With r2SCAN, we obtain for substitutional Sn on Si sites at the Σ11 (113)[11̄0] symmetric tilt grain boundary of fluorite-type CoSi₂ (segregation site: most open Si, boundary area per solute atom = 0.94 nm²) (remark: not checked against measurements) a segregation energy E_seg (zero: solute substituting in bulk CoSi₂, negative: bound) of -0.84 eV.

Calculations on W substituting for Si at the coincidence interface of Si-terminated CoSi2(111) with β-Si3N4(0001) (substituting on the most compressed Si site, one solute atom per 0.49 nm², matched at 4:1 surface cells, rotated by 0°, Si3N4 strained by -1.2% and -1.2%) with r2SCAN (remark: not checked against measurements; an idealized interface, with no sites tried inside the Si3N4; the solute relaxes over 1 Å off that site) yield a segregation energy E_seg (zero: solute substituting in bulk CoSi₂, negative: bound) of 1.18 eV.

Calculations on Si substituting for Co at the coincidence interface of Si-terminated CoSi2(111) with Ta-terminated WC-type TaN(0001) (antisite on the Co sublattice at 1.4 Å from the interfacial plane, 0.86 nm² per antisite, 7:12 supercell matching, rotation 10.9°, in-plane strain in TaN of -2.2% and -2.2%) with r2SCAN (remark: not checked against measurements; an idealized interface, with no sites tried inside the TaN) yield a segregation energy E_seg (zero: solute substituting in bulk CoSi₂, negative: bound) of 0.28 eV.

With r2SCAN, we obtain for Si substituting for Co at the coincidence interface of Si-terminated CoSi2(111) with Ru(0001) (substituting on the most open Co site, one antisite atom per 0.86 nm², matched at 7:13 surface cells, rotated by 5.2°, Ru strained by 2% and 2%) (remark: not checked against measurements; an idealized interface, with no sites tried inside the Ru) a segregation energy E_seg (zero: solute substituting in bulk CoSi₂, negative: bound) of -0.97 eV.

With r2SCAN, we obtain for S substituting for Co at the coincidence interface of Si-terminated CoSi2(111) with Ti(0001) (substituting on the most compressed Co site, one solute atom per 0.86 nm², matched at 7:12 surface cells, rotated by 10.9°, Ti strained by -2.2% and -2.2%) (remark: not checked against measurements; an idealized interface, with no sites tried inside the Ti; the partner has distorted; the host has moments that may be an artifact; the interface was relaxed in a higher electronic state; an atom of the other material was displaced; the solute relaxes over 1 Å off that site) a segregation energy E_seg (zero: solute substituting in bulk CoSi₂, negative: bound) of -3.11 eV.

With r2SCAN+rVV10, we obtain for S substituting for Si at the coincidence interface of Si-terminated CoSi2(111) with two sheets of graphene (substituting for Si 4.6 Å from the interface plane, one solute atom per 1.10 nm², matched at 3:7 surface cells, rotated by 10.9°, graphene strained by 0.1% and 0.1%) (remark: not checked against measurements; an idealized interface, with no sites tried inside the graphene) a segregation energy E_seg (zero: solute substituting in bulk CoSi₂, negative: bound) of -0.04 eV.